Computed values

Formula  System  Functional  Remark  Result
O2 adsorbate on the Ni/Si-terminated NiSi(111) facet  -  detailed balance with unit sticking on optB88-vdW//rev-vdW-DF2  the same calculation in rev-vdW-DF2 missed its lab check on binding energies  log10 k_des(200 °C) in s⁻¹ -17.6; log10 k_des(300 °C) in s⁻¹ -11.7; log10 k_des(400 °C) in s⁻¹ -7.6
amorphous In-Ga-Zn oxide (In:Ga:Zn = 2:1:1)  O atom (bonded to 2 In and 1 Ga; 2.68 Å from the defect) at an O vacancy holding two H (charge 0; as two H on metals; the missing O was bonded to 2 Ga and 1 Zn; nearest metals Ga at 1.9 Å, Zn at 1.9 Å, Ga at 2.2 Å, Ga at 2.8 Å and In at 3.6 Å)  LAK on r2SCAN geometries  such values missed their lab check; a learned potential made the glass; includes a lasting rearrangement of the glass  C_Q(¹⁷O) 5.34 MHz
SO2 adsorbed on Cl-terminated Si(100)-(2×1) with one Cl per dimer atom  molecular adsorption, coverage 0.85 nm⁻²  HSE06-D3//r2SCAN+rVV10  not checked against measurements; at best metastable, as a reacted form is lower in r2SCAN+rVV10  adsorption energy (negative if bound) -0.20 eV
alpha-Al2O3  O-site C, charge +3, spin 1/2, about C1 symmetry, nucleus: C with 2 O at 1.41 to 1.43 Å and 2 Al at 2.16 to 2.18 Å, part of the defect and with the most spin  DFT-HSE06  -  ¹³C hyperfine A-tensor eigenvalue closest to zero 43.7 MHz; principal ¹³C hyperfine coupling constant of intermediate magnitude 47.1 MHz; principal ¹³C hyperfine coupling constant of largest magnitude 261 MHz; core-polarization correction to the ¹³C Fermi-contact hyperfine coupling -80.9 MHz
amorphous indium gallium oxide with an atomic In:Ga ratio of 1:1  O atom (bonded to 2 In and 1 Ga; 3.73 Å from the defect) at an O vacancy holding one H (charge -1; as H on metal; the missing O was bonded to 3 In and 1 Ga; nearest metals Ga at 1.7 Å, In at 1.8 Å, In at 2.5 Å, Ga at 3.6 Å and Ga at 3.7 Å)  LAK on r2SCAN geometries  such values missed their lab check; a learned potential made the glass; metals trap two of the electrons, and in HSE06 such forms are almost never as stable as charge +1  C_Q(¹⁷O) 3.62 MHz
gas-phase dissociative ionization e⁻ + In(tBu)2 → In(tBu)⁺ + tBu + 2 e⁻  -  PBE0-D3(BJ)//ωB97X-D3(BJ)  not checked against measurements  thermochemical reaction threshold ΔE(0 K) 6.92 eV
amorphous HfO2 surface bearing 6.7 OH groups per nm²  reaction O-H* + HfCl4 → O-HfCl3* + HCl, surface cell area 1.19 nm²  r2SCAN+rVV10  one patch of a glass that a learned potential made  H–Cl separation at the saddle point for the bond that forms 1.43 Å; Hf–O separation at the saddle point for the bond that forms 1.88 Å; dTS(O–H) of the bond cleaved in the reaction 1.39 Å; dTS(Hf–Cl) of the bond cleaved in the reaction 2.79 Å; lower limit of the transition-state imaginary frequency 218 cm-1; ΔZPE‡ relative to the separated reactants -0.06 eV
a-SiO2/a-InGaZnO4 interface with a nearby oxygen vacancy  5.6 Å from interface 2 in a-SiO2, coordinated by 2 Si  DFT-r2SCAN  one site in one model; one charge is only metastable; not converged with the cell's size; the same calculation in HSE06 missed its lab check  +2/+1 CTL referenced to the VBM of amorphous InGaZnO4 2.81 eV